We ran DFT-r2SCAN on the (110) surface of KCuO2 [Cmcm] (ending in K over 2 O) and found that its occupied surface-state level above the bulk VBM is 0.10 eV and its direction-averaged surface stress (tensile positive) is 0.0 N/m.

When the point defect V_O in BaSbO₂Cl [Cmcm] is calculated with DFT-HSE06, the E(+2/0) - E_VBM is 1.63 eV, the E_CBM - E(+2/0) is 2.35 eV, the E(0/-1) - E_VBM is 3.40 eV, the E_CBM - E(0/-1) is 0.58 eV, the E(-1/-2) - E_VBM is 3.81 eV and the E_CBM - E(-1/-2) is 0.17 eV.

We ran DFT-r2SCAN on the (10-11) surface of D019 Fe3Ge [P63/mmc] (ending in 2 Fe over FeGe) and found that its direction-averaged surface stress (tensile positive) is 0.8 N/m.

When the (022̄1) surface of copper tin phosphide (Cu₄SnP₁₀) [R3m] (top layer a half-occupied layer of P, then Cu₃P, from the bulk band edges) is calculated with DFT-r2SCAN, the ionisation energy is 5.18 eV.

We ran DFT-r2SCAN on the (101̄0) surface of TiTaGeC [P6₃mc] (top layer Ge (out of TiTaGe), then TiTa (out of TiTaGe) and 2 C) and found that its direction-averaged surface stress (tensile positive) is 3.1 N/m.

When the point defect Zr_Sc in scandium carbodiimide (Sc₂(CN₂)₃) [R3̄c] is calculated with DFT-HSE06 (remark: further charges may be stable), the E(+1/-1) - E_VBM is 3.80 eV, the E_CBM - E(+1/-1) is 0.86 eV, the E(-1/-2) - E_VBM is 4.50 eV and the E_CBM - E(-1/-2) is 0.16 eV.

We ran r2SCAN with HSE06 band edges on the point defect V_In in In₆TeO₁₂ [R3̄] (remark: further charges may be stable) and found that its zero-phonon transition energy for hole capture by the q = 0 defect is 1.76 eV and its relaxation energy for hole capture in charge state 0 is 1.44 eV.

When the (100) surface of strontium antimonide (SrSb₂) [P2₁/m] (top layer Sr, then Sb) is calculated with r2SCAN+rVV10, the direction-averaged surface stress (tensile positive) is 0.1 N/m.

We ran r2SCAN with HSE06 band edges on the point defect Ge_P in iridium diphosphide (IrP₂) [P2₁/c] (site 4e at 0.34 0.62 0.13, in the growth that favours it most) and found that its formation energy (charge 0, Fermi level at VBM) is 0.99 eV and its formation energy (charge -1, Fermi level at VBM) is 1.00 eV.

We ran DFT-r2SCAN on the (100) surface of orthorhombic aluminum molybdate (top layer O, then O and MoO) and found that its calculated surface band gap is 3.79 eV.

When the point defect Si_V in iridium vanadium oxide (IrV₃O₉) [C2/c] (site 8f at 0.12 0.1 0.18) is calculated with DFT-HSE06 (remark: further charges may be stable), the E(0/-1) - E_VBM is 0.63 eV and the E_CBM - E(0/-1) is 1.03 eV.

We ran DFT-r2SCAN on the (111) surface of L12 trititanium aluminide (top layer Ti₃Al, then Ti₃Al) and found that its perpendicular relaxation of the outermost titanium atoms away from the slab's central plane is -0.07 Å and its perpendicular relaxation of the outermost aluminum atoms away from the slab's central plane is 0.06 Å.

We ran r2SCAN with HSE06 band edges on Li on Mg's site in Ba2Mg(BO3)2 [R-3m] (remark: further charges may be stable) and found that its no. of unpaired electrons for defect charge 0 is 1 and its no. of unpaired electrons for defect charge -1 is 0.00.

When the (101̄1) surface of gadolinium iron boride (Gd₅Fe₂B₆) [R3̄m] (top layer Gd, then 2 B and Gd and, on the other side, top layer Gd, then 2 B and Fe) is calculated with DFT-r2SCAN, the surface energy averaged over both terminations is 1.62 J/m2 and the mean direction-averaged surface stress (tensile positive) is 1.5 N/m.

We ran DFT-HSE06 on the point defect Hᵢ in LiGeBO₄ [I4̄] and found that its E(+1/-1) - E_VBM is 4.80 eV and its E_CBM - E(+1/-1) is 1.99 eV.

We ran DFT-HSE06 on the (001) surface of iron aluminum silicide (Fe₃Al₂Si₃) [P1̄] (top layer Si, then Fe, from the bulk band edges) and found that its conduction band minimum below the vacuum level is 3.38 eV.